DFT results

[GGA-PBEsol] monoclinic Na6LaLuAs4 in C2/m, monoclinic: Debye temperature from elastic wave velocities = 278.8 K, harmonic mean of the directional hole effective masses = 0.537 mₑ
[GGA-PBEsol] scheelite-type yttrium orthoarsenate: Debye temperature from elastic wave velocities = 538.6 K